First-principles data

r²SCAN molecular dynamics run on tungsten disulfide (WS₂), PKA on the S sublattice, 2H, struck atom bonded to 3 W, 168-atom supercell, T = 0 K, r2SCAN+rVV10 lattice, kick direction near 3° off [112̄0], 47° from pointing at a bonded neighbour, straight-line path 0.2 Å from the S atom 3.2 Å in front finished: highest kinetic energy reached by any atom except the primary knock-on atom after a recoil of 6.91 eV = 1.0 eV, highest kinetic energy reached by any atom except the primary knock-on atom after a recoil of 9.95 eV = 1.5 eV, highest kinetic energy reached by any atom except the primary knock-on atom after a recoil of 11.9 eV = 1.6 eV, highest kinetic energy reached by any atom except the primary knock-on atom after a recoil of 14.3 eV = 2.1 eV, highest kinetic energy reached by any atom except the primary knock-on atom after a recoil of 17.2 eV = 3.1 eV, highest kinetic energy reached by any atom except the primary knock-on atom after a recoil of 20.6 eV = 5.2 eV
r²SCAN molecular dynamics run on magnesium oxide (MgO) (Fm3̄m, no. 225), PKA on the Mg sublattice, struck atom coordinated to 6 O, 184 atoms per cell, 0 K, momentum transfer along [-1 -0.88 -0.23], 42° off the direction to a bonded atom, Mg lying 2.9 Å downrange at a lateral offset of 0.6 Å finished: highest kinetic energy reached by any atom except the primary knock-on atom after a recoil of 35.7 eV = 12.4 eV, highest kinetic energy reached by any atom except the primary knock-on atom after a recoil of 42.8 eV = 16.2 eV, highest kinetic energy reached by any atom except the primary knock-on atom after a recoil of 51.4 eV = 20.8 eV, highest kinetic energy reached by any atom except the primary knock-on atom after a recoil of 61.6 eV = 26.2 eV, highest kinetic energy reached by any atom except the primary knock-on atom after a recoil of 67.5 eV = 29.2 eV, highest kinetic energy reached by any atom except the primary knock-on atom after a recoil of 74 eV = 32.4 eV
r²SCAN molecular dynamics run on silicon carbide (SiC) (P6₃mc, no. 186), PKA on the Si sublattice, 4H polytype, one of its inequivalent sites, bonded to 4 C, 192-atom supercell, 0 K, PKA direction about 3° from [112̄0] and 37° from pointing at a bonded neighbour, trajectory 0.2 Å off the Si atom 3.1 Å ahead finished: highest kinetic energy reached by any atom except the primary knock-on atom after a recoil of 11.9 eV = 2.2 eV, highest kinetic energy reached by any atom except the primary knock-on atom after a recoil of 14.3 eV = 2.5 eV, highest kinetic energy reached by any atom except the primary knock-on atom after a recoil of 17.2 eV = 3.2 eV, highest kinetic energy reached by any atom except the primary knock-on atom after a recoil of 20.6 eV = 3.9 eV, highest kinetic energy reached by any atom except the primary knock-on atom after a recoil of 24.8 eV = 4.9 eV, highest kinetic energy reached by any atom except the primary knock-on atom after a recoil of 29.7 eV = 5.9 eV
r²SCAN molecular dynamics run on disilicon dinitride oxide (Si₂N₂O), PKA on the Si sublattice, sinoite, lattice a > b > c, PKA coordinated by 3 N + 1 O, 200 atoms, T = 0 K, launched ≈3° off [1̄00], 15° off the direction to a bonded neighbour, its line missing the Si atom 3.1 Å ahead by 0.2 Å finished: highest kinetic energy reached by any atom except the primary knock-on atom after a recoil of 11.9 eV = 5.2 eV, highest kinetic energy reached by any atom except the primary knock-on atom after a recoil of 17.2 eV = 8.0 eV, highest kinetic energy reached by any atom except the primary knock-on atom after a recoil of 20.6 eV = 9.7 eV, highest kinetic energy reached by any atom except the primary knock-on atom after a recoil of 24.8 eV = 12.1 eV, highest kinetic energy reached by any atom except the primary knock-on atom after a recoil of 27.1 eV = 13.4 eV, highest kinetic energy reached by any atom except the primary knock-on atom after a recoil of 29.7 eV = 14.7 eV